First-principles data

formula, space group, system, theory, remark, result
rhombohedral Pb3CdS2Se2, "R3m, No. 160", "-2.25% biaxial strain in the (11-20) plane, other dimensions held", PBEsol, doubtful: the gap is so narrow that the bands may be inverted, CBM effective mass 0.20 m₀
monoclinic ScO2, "C2/m, No. 12", -, HSE06, -, calculated min. direct gap 5.407 eV
tetragonal LaPd6Sb, "P4/mmm, No. 123", -, SCAN, doubtful: it includes the strain energy of another functional's geometry, E_f -0.58 eV atom⁻¹
orthorhombic Sn2Cd3Se2Te3, "Imm2, No. 44", on the lattice of Sn2Ge3Se2Te3, HSE06, -, calculated VBM–CBM gap 0.00 eV
rhombohedral Ti2CoVSi2, "R3m, No. 160", -, PBEsol, -, magnetic moment 0.23 μ_B/atom
CH5NO2, Pc, at 1 GPa, r2SCAN+D3(BJ), -, volume 8.0 A^3/atom
tetragonal HfCr4Zn3, "P4/mmm, No. 123", on the lattice of HfCr4Al3, r²SCAN, -, polycrystalline shear wave velocity 2.900 km/s; θD from elastic constants 389.9 K
Li7VO6, R3, -, rVV10, doubtful: it includes the strain energy of another functional's geometry, E_f -2.22 eV atom⁻¹
monoclinic Cu2HgSnSTe3, "Cm, No. 8", -, HSE06, doubtful: it includes the strain energy of another functional's geometry, E_f -0.28 eV atom⁻¹
Zr4Ti4Ag3Hg, I4mm, -, SOGGA, -, density of states N(E) averaged over approximately EF ± 0.4 eV 0.898 states/eV per atom
trigonal Hf2CN4, "P-3m1, No. 164", +3% biaxial strain in the (0001) plane, LDA, -, elastic strain energy 19.80 meV atom⁻¹; average in-plane stress (tensile positive) 9.027 GPa
Pd4NiCuSn2, Pmmm, -, MACE-MPA-0 (machine-learned potential), -, VRH shear modulus G 51.11 GPa; VRH-averaged elastic modulus E 136.0 GPa; polycrystalline Poisson's ratio ν (Hill average) 0.330; polycrystalline P-wave velocity 4.407 km/s; polycrystalline shear wave velocity 2.218 km/s; θD from elastic constants 295.8 K